Q: What does r2SCAN+rVV10 give for Si-substituted Pca2₁ Hf₀.₅Zr₀.₅O₂, 6.25% of cation sites ((001) film, -2% biaxial strain, one Hf₁₅Zr₁₅Si₂O₆₄ SQS)?
A: The average Born effective charge of Si is 4.20 e, the average Born effective charge of Hf is 5.23 e, the average Born effective charge of Zr is 5.30 e and the average Born effective charge of O is -2.60 e.

Q: What does r2SCAN+rVV10 give for silicon-doped HfO₂, monoclinic P21/c polymorph, 6.25% cation-site doping (in-plane lattice fixed to the polar phase's (111) plane at -1% biaxial strain, most stable orientation of this phase, one Hf₃₀Si₂O₆₄ special quasirandom structure) (remark: the monoclinic phase is strongly distorted)?
A: The average Born effective charge of Si is 4.12 e, the average Born effective charge of Hf is 5.16 e and the average Born effective charge of O is -2.55 e.